{"compound": "Si diffusion along the W Σ13(431)[-111] symmetric tilt GB (bcc)", "method": "r2SCAN", "remark": "this method missed its lab check", "vacancy-mediated migration barrier of substitutional Si on W sites along [-111], as an Si–vacancy pair [eV]": 1.83, "vacancy-mediated migration barrier of substitutional Si on W sites along [2-57], as an Si–vacancy pair [eV]": 2.23, "activation energy for migration of the Si interstitial or interstitialcy along [-111] [eV]": 0.94, "activation energy for migration of the Si interstitial or interstitialcy along [2-57] [eV]": 3.66}